PBEsol ΔSCF on r2SCAN+rVV10 geometries run on clean (010)-oriented NiSi surface (Pnma convention, b shorter than a and c), surface Ni atom (bonded to 4 Si, and to N of the adsorbate; 0.1 Å above the adsorbate-free surface's top heavy atom) beside intact adsorbed benzotriazole, coverage 0.89 per nm² (remark: its lab check passed, but had no case like this; the thin slab distorts; the surface is metastable, as it has a lower form) finished: Ni 2p3/2 relative binding energy (substrate line set to zero) = -0.78 eV